Computed values

r²SCAN gives the (001) Co$_{4}$GaSe$_{8}$ surface (space group F$\bar{4}$3m) (10.0 Å thick film) a density of states N(E) averaged over approximately E$_{F}$ ± 0.2 eV of 0.428 states/eV per atom.
r²SCAN predicts that substitutional Cu on the Ru site in SrRuGe$_{3}$ (space group I4mm) (1-in-5 replacement) has an energy of substitution of 0.3 eV.